RPBE gives a ReGaSi(001) slab (P4/nmm) an E_ads(C) from RPBE of 2.63 eV, an E_ads(O) from RPBE of 0.47 eV and a RPBE adsorption energy difference E_ads(C) − E_ads(O) of 2.16 eV. RPBE predicts that the (201) surface of LiMgScNb6O11 (P21/m) has an E_ads(C) from RPBE of 0.21 eV. RPBE predicts that a MgB2C2(001) slab (Pbcm) has an E_ads(C) from RPBE of 3.83 eV. RPBE gives a L21 Co2FeGa(110) slab (slab: large) an E_ads(C) from RPBE of 1.57 eV, an E_ads(O) from RPBE of -0.24 eV and a RPBE adsorption energy difference E_ads(C) − E_ads(O) of 1.81 eV. RPBE gives a TmRhGa(210) slab (Pnma) an E_ads(C) from RPBE of 2.86 eV. RPBE gives a WNi3(112) slab (I4/mmm) (slab: large) an E_ads(C) from RPBE of 2.13 eV, an E_ads(O) from RPBE of -1.21 eV and a RPBE adsorption energy difference E_ads(C) − E_ads(O) of 3.33 eV. RPBE gives the (001) surface of Mg3Co8InB8 (P-1) (slab: large) an E_ads(C) from RPBE of 2.95 eV, an E_ads(O) from RPBE of -1.23 eV and a RPBE adsorption energy difference E_ads(C) − E_ads(O) of 4.18 eV. RPBE predicts that a RhCu3H(0001) slab (P6_3mc) has an E_ads(C) from RPBE of 2.37 eV. RPBE predicts that a Sr11Ta3O18(100) slab (C2/c) has an E_ads(C) from RPBE of 4.70 eV. RPBE gives the (010) surface of KSrRh4As4 (Cmmm) an E_ads(C) from RPBE of 3.29 eV, an adsorption energy of CH3 calculated with the RPBE functional of 0.53 eV and an E_ads(C) − E_ads(CH3) (RPBE) of 2.76 eV. RPBE predicts that the (111) surface of Pd6Zn2B (Fm-3m) (slab: large) has an E_ads(C) from RPBE of 3.48 eV, an adsorption energy of CH3 calculated with the RPBE functional of 0.83 eV and an E_ads(C) − E_ads(CH3) (RPBE) of 2.65 eV. RPBE predicts that the (102) surface of ZrCuSiAs-type LaZnAsO (P4/nmm) (slab: large) has an E_ads(C) from RPBE of 4.61 eV. RPBE predicts that a RbNa2As(011) slab (Pmmn) (remark: relaxed again to a c axis 7% longer than its try's) has an E_ads(C) from RPBE of 4.57 eV. RPBE predicts that a Pt2Al(013) slab (Pnma) has an E_ads(C) from RPBE of 2.87 eV, an adsorption energy of CH3 calculated with the RPBE functional of 0.76 eV and an E_ads(C) − E_ads(CH3) (RPBE) of 2.10 eV. RPBE predicts that NbCoSi (Pnma) (slab: large) (remark: +1.44 eV on another face) has an E_ads(C) from RPBE of 1.80 eV. RPBE predicts that the (0001) surface of Pt4AgAu (P3m1) has an E_ads(C) from RPBE of 4.84 eV, an adsorption energy of CH3 calculated with the RPBE functional of 1.30 eV and an E_ads(C) − E_ads(CH3) (RPBE) of 3.53 eV. RPBE predicts that a Ba3HfTi2N6(001) slab (C2/m) has an E_ads(C) from RPBE of 2.79 eV. RPBE gives a PtSbSe(100) slab (P2_13) an E_ads(C) from RPBE of 4.10 eV, an adsorption energy of CH3 calculated with the RPBE functional of 0.94 eV and an E_ads(C) − E_ads(CH3) (RPBE) of 3.16 eV. RPBE gives a NiPt3Si4(011) slab (Pm) an E_ads(C) from RPBE of 3.19 eV, an E_ads(O) from RPBE of -0.23 eV and a RPBE adsorption energy difference E_ads(C) − E_ads(O) of 3.42 eV. RPBE predicts that an YCo2B2(001) slab (I4/mmm) has an E_ads(C) from RPBE of 2.06 eV, an adsorption energy of CH3 calculated with the RPBE functional of 0.07 eV and an E_ads(C) − E_ads(CH3) (RPBE) of 1.99 eV. RPBE gives a NiAuSn8(010) slab (C222) an E_ads(C) from RPBE of 4.15 eV, an adsorption energy of CH3 calculated with the RPBE functional of 1.34 eV and an E_ads(C) − E_ads(CH3) (RPBE) of 2.81 eV. RPBE gives a Ni3Pt2In2Ga8(0001) slab (R-3m) an E_ads(C) from RPBE of 4.36 eV, an adsorption energy of CH3 calculated with the RPBE functional of 0.87 eV and an E_ads(C) − E_ads(CH3) (RPBE) of 3.49 eV. RPBE gives a Heusler Pd2MnGe(110) slab an E_ads(C) from RPBE of 2.49 eV, an adsorption energy of CH3 calculated with the RPBE functional of 0.96 eV and an E_ads(C) − E_ads(CH3) (RPBE) of 1.53 eV. RPBE predicts that a Lu20Pa3HfZrAl15C32(001) slab (Cm) has an E_ads(C) from RPBE of 2.61 eV.